additional O atom in a-Ti42Si8N50, mean over cells, most stable site half filled in equilibrium with ideal triplet O2 gas | DFT (r2SCAN) (remark: not checked against measurements; the glass itself settled at a site, which makes this unsure; a most stable site has a host atom moved to another place, and a lower one may have been missed; a learned potential made the glass) | log10 of the gas pressure in bar (25 °C): -163.3 | log10 of the gas pressure in bar (100 °C): -128.6 | log10 of the gas pressure in bar (400 °C): -67.1
fluorinated α-Al2O3(0001), with 10.2 F per nm², ligand transfer F* + SiCl4 → Cl* + SiFCl3, which hands Cl to a top Al atom (originally bonded to 2 O and 2 F; already with 1 Cl in place of as many F), 1.37 nm² cell | r2SCAN+rVV10 (remark: not checked against measurements; other bonds change too; the product has a lower form; the starting surface has a lower form) | reaction energy (from the separated reactants to the separated products): 2.06 eV | desorption energy of the gaseous product: 1.71 eV
TiN(111)/o-Hf0.5Zr0.5O2/TiN(111) heterostructure with extra O at an areal density of 5.6 nm⁻², Zr atom (bonded to 6 O at 2.08 to 2.40 Å and 1 N at 2.10 Å; bonded to the added N; 2.7 Å into the orthorhombic Hf0.5Zr0.5O2 from the electrode's outer plane that the polarization points away from) at N on O's site (1.3 Å outside the electrode's outer plane that the polarization points away from) in a stack | r2SCAN ΔSCF (remark: atoms' shifts narrowly missed their lab check; one small model of the interface; the oxide has a head-to-head domain wall; a final state screened by an electron from the metal, up to 1 eV under the poorly screened one; the oxide's binding energies are probably too high) | difference of the Zr 3d binding energy from that of gaseous ZrF4 (the solid's counted from the Fermi level, and the gas's from the vacuum level): -9.26 eV
Ti(C6H6)2 adsorbed on silicon-terminated C54-TiSi2(111) after deposition of 8.8 at./nm² of silicon, 1.82 nm² cell | r2SCAN+rVV10//rev-vdW-DF2 (remark: the same calculation in rev-vdW-DF2 missed its lab check on clean surfaces; the search may have missed a lower arrangement of the layer) | adsorption energy (negative if bound): -2.25 eV | change in adsorption energy from the clean surface (positive if weaker): -1.09 eV
the reaction SiF2N(CH3)2* → SiFN(CH3)2* + F* on Si-terminated ZrSi2(021) (axes c < a < b) | r2SCAN+rVV10//rev-vdW-DF2 (remark: not checked against measurements) | reaction energy (each species adsorbed separately): 0.05 eV
amorphous GeSe2, reaction Se-Se + CH3OH → Se-OCH3 + H-Se of one molecule with one Se-Se bond, at one 2.36 Å bond picked for a low transition state, with the attacked Se bonded to 1 Ge and 1 Se, and the leaving Se to 1 Se and 1 Ge at an angle of 101° to the bond | r2SCAN on r2SCAN+rVV10 geometries (remark: not checked against measurements; a learned potential made the glass) | energy of the molecule beside the bond before it reacts (relative to the free gas and the empty glass): -0.02 eV
CHCNH* → CHCN* + H* on Al/Cu-terminated η2-CuAl(001) (axes b < c < a) | optB88-vdW//rev-vdW-DF2 (remark: not checked against measurements) | reaction energy (each species adsorbed separately): -0.50 eV
SiCl2/Rh(100) adsorption system | RPBE//rev-vdW-DF2 (remark: the same calculation in rev-vdW-DF2 missed its lab check on binding energies; some starts fell apart, so it may be short-lived) | harmonic free energy of adsorption at 10 Pa (200 °C): -1.33 eV | harmonic free energy of adsorption at 10 Pa (300 °C): -1.07 eV | harmonic free energy of adsorption at 10 Pa (400 °C): -0.82 eV
the gas-phase dissociative electron attachment e⁻ + Co(CO)2(NO)(PMe3) → Co(CO)(NO)(PMe3)⁻ + CO | r2SCAN-D4//ωB97X-D3(BJ) (remark: not checked against measurements) | thermochemical threshold energy at 0 K: 1.01 eV
one F atom on suspended monolayer graphene with a mono-H-terminated V6 vacancy (6 terminated rim atoms) | HSE06-D3(BJ) on r2SCAN+rVV10 geometries (remark: r2SCAN+rVV10 missed the one such barrier measured; the top is no saddle, but the path's highest minimum; partly strain, at r2SCAN+rVV10's lattice constant) | energy relative to an adatom on the pristine sheet (at the transition state for passing through): -1.22 eV
HfS2 (P-3m1) with Nb on 4.17% of the Hf sites (6.2×10²⁰ cm⁻³), bulk layered crystal, periodic array of neutral dopants, at the undoped r2SCAN+rVV10 lattice, site symmetry 2/m, no spin-orbit coupling | r2SCAN on r2SCAN+rVV10 geometries (remark: not checked against measurements; another form is close in energy, and other methods may prefer it) | share of the conduction band edge on Nb: 24 % | spin splitting of the conduction band edge (minority minus majority): 0.065 eV
W_Hf near the interface of monolayer WSe2 capped with amorphous HfO2, 3.4 Å into the amorphous HfO2 from interface 1, at a site bonded to 6 O | HISS (remark: one site in one model; the same calculation in HSE06 missed its lab check) | effective correlation energy U (charge +1): 0.80 eV | effective correlation energy U (charge 0): 1.11 eV | effective correlation energy U (charge -1): 0.77 eV
surface step AlH3(N(CH3)3)* → H* + AlH2(N(CH3)3)* on Cl-precovered Mo(110) (8.0 Cl per nm²), 1.12 nm² cell | harmonic transition-state theory on rev-vdW-DF2 (remark: this method missed its lab check on clean surfaces' barriers; the layer rearranges into a higher form than its reference, and a lower one may exist; it may split as it lands; the barrier may be too high, as the path starts above the reactants' lowest state; the saddle has no imaginary mode on a rigid slab; may be too fast, as any rise to the separated fragments isn't counted) | log10 of the forward rate constant in s⁻¹ (200 °C): 8.6 | log10 of the forward rate constant in s⁻¹ (300 °C): 9.3 | log10 of the forward rate constant in s⁻¹ (400 °C): 9.8
amorphous oxide of Ga and Zn in the atomic ratio 1:2, O atom (bonded to 1 Ga and 2 Zn; 2.71 Å from the defect) at an O vacancy with one H 2.1 Å away (charge +1; as H on metal; the missing O was bonded to 3 Ga; the metals nearest to the vacant site are Ga at 1.9 Å, Ga at 2.2 Å, Ga at 2.4 Å, Zn at 2.6 Å and Zn at 2.7 Å) | LAK on r2SCAN geometries (remark: such values missed their lab check; a learned potential made the glass) | quadrupole coupling C_Q of ¹⁷O: -4.31 MHz
F-decorated α-quartz SiO2(0001), 9.7 F per nm², etch step (*O)2SiF2 + Cl2(g) → (*O)SiClF2 + *OCl (Cl2 breaking the Si-O back bond), 1.44 nm² cell | ωB97M-V//r2SCAN+rVV10 (remark: not checked against measurements) | adsorption energy before reaction (negative if bound): -0.20 eV | reaction energy (from the separated reactants to the product): 1.86 eV | reaction energy (from the separated reactants to the product, at the best site found): 1.75 eV
sodium adatom on tantalum (110) | DFT (PBEsol) (remark: the same calculation in r2SCAN+rVV10 missed its lab check on metal adatoms) | adsorption energy from the free atom (negative if bound): -2.282 eV